Computed values

1. W(C6H6)2(g) + 3 N2H4(g) → W(s) + C6H6(g) + 6 HCN(g) + 6 H2(g): CCSD(T) with measured sublimation enthalpies reaction enthalpy ΔH at T = 298 K 2.00 eV
2. reaction Ni(Me-amd)2(g) + 4 (CH3)2NNH2(g) → Ni(s) + 2 C2H2(g) + 12 HCN(g) + 17 H2(g), Me-amd: N,N'-dimethylacetamidinate: ωB97M(2) with measured sublimation enthalpies (remark: the same calculation in ωB97M-V missed its lab check) reaction enthalpy ΔH at T = 298 K 17.78 eV